r2SCAN on r2SCAN+rVV10 geometries gives a surface Ta atom (bonded to H and 10 Ta; level with the adsorbate-free surface's top heavy atom; one of 2 alike) beside reacted SiHCl3 (split into ClSi (on Ta), H (on Ta) and 2 × Cl (on Ta)) on uncovered (110) face of tantalum (coverage 0.81 per nm²) (remark: other products may be lower) a ground-state Bader charge of Ta of 0.09 e, a q_Bader(Ta) with the core hole (hole charge included) of -0.60 e and a highest minus lowest initial-state Ta 4f7/2 core-level shift (CLS) among like atoms of 0.17 eV.